Computed values

* CoAu7Bi4Sb12 in R-3: r²SCAN modulus of rigidity 31 GPa, Young's modulus E 81 GPa
* SnSr$_3$I$_2$ in C2/m: r2SCAN+rVV10 modulus of rigidity 13 GPa, Young's modulus E 31 GPa
* Hf$_{14}$La$_6$BaN$_{21}$ in P-3: r²SCAN modulus of rigidity 143 GPa, Young's modulus E 345 GPa
* Al$_2$Tb$_2$Si$_3$ in R-3m: r²SCAN modulus of rigidity 44 GPa, Young's modulus E 112 GPa
* PdRhO4 in P2/m: r²SCAN modulus of rigidity 98 GPa, Young's modulus E 256 GPa
* Ti$_5$Ca$_2$O$_9$ in Pmm2: r2SCAN+U modulus of rigidity 73 GPa, Young's modulus E 188 GPa
* Th$_4$CaN$_4$ in P2/m: r²SCAN modulus of rigidity 63 GPa, Young's modulus E 160 GPa
* kesterite SnBeCu$_2$Se$_4$: r2SCAN+rVV10 modulus of rigidity 31 GPa, Young's modulus E 81 GPa
* InMo3O6 in P-62m: r²SCAN modulus of rigidity 21 GPa, Young's modulus E 57 GPa
* cubic CaF$_2$: r²SCAN modulus of rigidity 44 GPa, Young's modulus E 114 GPa; vs measured: shear modulus 42 GPa (polycrystal), Young's modulus 96.5 GPa (single crystal)
* Zr$_3$Sc$_2$N$_6$ in C2/m: r²SCAN modulus of rigidity 131 GPa, Young's modulus E 320 GPa
* AlOs$_4$Ti$_2$Sb in P4/mmm: r²SCAN modulus of rigidity 146 GPa, Young's modulus E 370 GPa
* NiSr$_2$O$_4$ in I4/mmm: r²SCAN modulus of rigidity 48 GPa, Young's modulus E 129 GPa
* Al$_2$Rh$_3$Ti in P-3m1: r²SCAN modulus of rigidity 54 GPa, Young's modulus E 149 GPa
* Hf5Zr3As2N8Te2 in P3m1: r²SCAN modulus of rigidity 63 GPa, Young's modulus E 164 GPa
* MnBa$_2$O$_3$ in Pnma: r2SCAN+U modulus of rigidity 34 GPa, Young's modulus E 90 GPa